rev-vdW-DF2//r2SCAN+rVV10 run on bare TiN(100), reaction [CH3O]* + Ru(tmm)(CO)3 → [CH3O]Ru(tmm)(CO)2* + CO (Ru(tmm)(CO)3 = tricarbonyl(trimethylenemethane)ruthenium) at a full inhibitor layer of trimethoxy(propyl)silane (bound by Si(nPr)(OMe)3 → SiC5H13O2* + CH3O*; 1.7 per nm²), less one molecule per cell,, 1.78 nm² cell (remark: not checked against measurements; a spectator ligand has slipped on or left its metal; from a constrained structure, not a true saddle) finished: apparent activation energy relative to the separated reactants = 0.67 eV, energy barrier with respect to the adsorbed state = 1.84 eV
r2SCAN+rVV10 run on a-SiO₂ slab with 4.1 surface OH per nm², reaction O-H* + HfCp(NMe2)3 → O-Hf(C5H5)(NMe2)2* + HNMe2 (HfCp(NMe2)3 = (cyclopentadienyl)tris(dimethylamido)hafnium) at a full inhibitor layer of 1,2,4-triazole (bound by triazole + OH* → C2H2N3* + H2O; 3.4 per nm²), 1.45 nm² supercell (remark: not checked against measurements; from a constrained structure, not a true saddle; one patch of a glass that a learned potential made; the slab has a lower form) finished: apparent activation energy relative to the separated reactants = 0.78 eV, energy barrier with respect to the adsorbed state = 1.68 eV, change in transition-state energy on inhibition, inhibited minus uninhibited, most favourable site on each surface = 2.37 eV
optB88-vdW//r2SCAN+rVV10 run on bare Ru(0001) surface, reaction Hf(NMe2)4 → Hf(NMe2)3* + NMe2* (Hf(NMe2)4 = tetrakis(dimethylamido)hafnium) at a full inhibitor layer of butylamine (bound by BuNH2 → C4H10N* + ½ H2; 2.5 per nm²), 1.57 nm² supercell (remark: not checked against measurements; from a constrained structure, not a true saddle; the inhibitors move aside, over an unknown barrier) finished: apparent activation energy relative to the separated reactants = 1.86 eV, energy barrier with respect to the adsorbed state = 3.08 eV, change in transition-state energy on inhibition, inhibited minus uninhibited, most favourable site on each surface = 4.42 eV
HSE06-D3(BJ)//r2SCAN+rVV10 run on non-crystalline Si₃N₄ with 4.3 surface NH₂ and 4.3 surface NH per square nanometer, reaction N-H* + Ru(dmpd)2 → N-Ru(dmpd)* + Hdmpd (Ru(dmpd)2 = bis(2,4-dimethylpentadienyl)ruthenium) at a full inhibitor layer of acetylacetone (enol) (bound by Hacac + NH2* → C5H7O2* + NH3; 3.4 per nm²), less one molecule per cell,, 1.16 nm² supercell (remark: not checked against measurements; a higher saddle may lie on the way; its edge-sharing tetrahedra may be unusually reactive; one patch of a glass that a learned potential made; the slab has a lower form) finished: apparent activation energy relative to the separated reactants = 2.10 eV, energy barrier with respect to the adsorbed state = 2.92 eV, change in transition-state energy on inhibition, inhibited minus uninhibited, most favourable site on each surface = 1.84 eV
optB88-vdW//r2SCAN+rVV10 run on amorphous Al2O3 with 7.2 OH per nm², reaction MoOF4 → MoOF3* + F* (with one of the surface's OH pulled off it and onto the Mo), 1.11 nm² cell (remark: r2SCAN+rVV10 missed its lab check on barriers; one patch of a glass that a learned potential made; the slab has a lower form) finished: apparent activation energy relative to the separated reactants = -0.54 eV
HSE06-D3(BJ)//r2SCAN+rVV10 run on amorphous HfO2 with 6.7 OH per nm², reaction MoCl5 → MoCl4* + Cl* at a full inhibitor layer of (dimethylamino)trimethylsilane (bound by SiMe3(NMe2) + H* → SiC3H9* + C2H7N; 2.5 per nm²), 1.19 nm² cell (remark: not checked against measurements; one patch of a glass that a learned potential made) finished: apparent activation energy relative to the separated reactants = 0.08 eV, energy barrier with respect to the adsorbed state = 1.02 eV, change in transition-state energy on inhibition, inhibited minus uninhibited, most favourable site on each surface = 2.98 eV, reaction energy to the adsorbed products, relative to the separated reactants = -0.11 eV
r2SCAN+rVV10 run on bare W(110) surface, reaction [CH3O3S]* + HfCl4 → Cl* + [CH3O3S]HfCl3* at a full inhibitor layer of methanesulfonic acid (bound by MeSO3H → CH3SO3* + ½ H2; 6.1 per nm²), less one molecule per cell,, 1.48 nm² supercell (remark: not checked against measurements; an unconfirmed saddle) finished: apparent activation energy relative to the separated reactants = -0.63 eV, energy barrier with respect to the adsorbed state = 0.65 eV
r2SCAN+rVV10 run on bare Cu(111) surface, reaction HfCl4 → HfCl3* + Cl* at a full inhibitor layer of trichloro(propyl)silane (bound by Si(nPr)Cl3 → SiC3H7Cl2* + Cl*; 2.0 per nm²), less one molecule per cell,, 1.48 nm² supercell (remark: not checked against measurements) finished: apparent activation energy relative to the separated reactants = -1.19 eV, energy barrier with respect to the adsorbed state = 0.33 eV, change in transition-state energy on inhibition, inhibited minus uninhibited, most favourable site on each surface = -0.08 eV, reaction energy to the adsorbed products, relative to the separated reactants = -1.44 eV